| crystal | functional | remark | result |
|---|---|---|---|
| Ir(001) on Ga2O3(010) (β-gallia structure) | r2SCAN+rVV10 | - | equilibrium interfacial distance d$_{0}$ 1.53 Å |
| cubic BaZrO$_{3}$(110)/orthorhombic MgB$_{7}$(010) interface | r2SCAN+rVV10 with HSE06 band edges | - | valence-band offset (BaZrO$_{3}$ minus MgB$_{7}$) -3.45 eV; conduction-band offset (BaZrO$_{3}$ minus MgB$_{7}$) -0.925 eV |
| Fm-3m MgO(100) on F-43m InP(100) | r2SCAN+rVV10 with HSE06 band edges | - | valence-band offset (MgO minus InP) -2.34 eV; conduction-band offset (MgO minus InP) 2.97 eV |
| orthorhombic YF$_{3}$(101)/tetragonal CaMoO$_{4}$(112) junction | r2SCAN+rVV10 | - | work of separation per unit area 0.863 J m⁻²; shortest interfacial contact distance 2.29 Å; interface dipole barrier 0.472 eV |
| tetragonal NbAs(103)/cubic ZnS(110) Schottky contact, coincidence cell 2 | r2SCAN+rVV10 with HSE06 band edges | this method failed a lab check: a barrier's change between two metals on one substrate | barrier height Φ$_{Bn}$ 1.53 eV; barrier height Φ$_{Bp}$ 1.88 eV |
| cubic CdS(100)/orthorhombic OsP$_{2}$(101) interface | r2SCAN+rVV10 with HSE06 band edges | - | valence-band offset (CdS minus OsP$_{2}$) -1.01 eV; conduction-band offset (CdS minus OsP$_{2}$) -0.275 eV |
| P63/mmc Ti(0001) on F-43m AlSb(111)A, fit 2 | r2SCAN+rVV10 | this method failed a lab check: work of separation | work of separation per unit area 2.78 J m⁻² |
| rutile RuO$_{2}$(100)/orthorhombic CaAg(010) junction, coincidence cell 2 | r2SCAN+rVV10 | - | work of separation per unit area 2.64 J m⁻²; shortest interfacial contact distance 2.20 Å; work function of RuO$_{2}$ minus that of CaAg 3.05 eV |